Computed values

We ran HSE06 on cubic NaO6RbTa2 (space group Fm-3m, #225) and found that its calculated energy gap is 3.61 eV.
When monoclinic MnNa6Ni3O12Sb2 (space group P2, #3) is calculated with r²SCAN+U, the average volume per atom is 11.0 Å^3/atom.
We ran r²SCAN on NbFe2B4 (space group Immm) and found that its K_0 is 243 GPa.
We ran r²SCAN on the (0001) surface of Hf5N4 (space group R-3m) and found that its E_vac − E_F is 4.57 eV.
We ran r²SCAN+rVV10 on rhombohedral Mg2SeTe (space group R3m, #160) (remark: without LO-TO splitting) and found that its maximum zone-center phonon frequency (no LO-TO splitting) is 304 1/cm.
When 3R-CuInO2 is calculated with HSE06, the ΔE_f is -1.22 eV atom⁻¹.
We ran r²SCAN on monoclinic Hf2N3Sc2 (space group C2/m, #12) and found that its spectral width of the hyperbolic region is 0.00 eV, its minimum ħω_p over polarizations is 2.63 eV, its ω_p,mid/ω_p,max (principal values) is 0.94, its quasi-static Q_LSPR (−ε_1/ε_2) at 633 nm is 0.00 and its mean interband contribution to Im ε between 800 and 2500 nm is 27.8.
Experiment gives AsFeSe (P21/c) a density of 7.24 g/cm³ (arsenopyrite type, 298 K, X-ray density). When arsenopyrite-type AsFeSe is calculated with r²SCAN+rVV10, the ρ_calc is 7.48 g/cm³, the E_hull (compound itself excluded from the hull) is 30 meV/atom and the E_coh per atom is 3.80 eV atom⁻¹.